{"compound": "Y2Hf2O5S2", "space_group": "No. 139", "system": "(001)-oriented surface", "method": "r²SCAN", "γ_surf [J m-2]": 0.5}